r2SCAN run on La2In (Pnma), (010) surface, 11.1 Å film finished: electronic density of states near the Fermi level (within about 0.2 eV) = 1.400 states/eV per atom
r2SCAN run on orthorhombic YPd2Si (Pnma, #62) finished: formation energy = -1.02 eV/atom
PBEsol run on trigonal RbScHgBr6 (P312, #149), neutral point defect H_i, 27-atom cell finished: calculated largest spacing between adjacent energy levels near the Fermi level = 1.683 eV, calculated gap between the highest occupied and lowest unoccupied levels = 0.000 eV
LDA run on monoclinic Pb6Sn2Te5S3 (Cm, #8) (remark: doubtful: it includes the strain energy of another functional's geometry) finished: formation energy = -0.43 eV/atom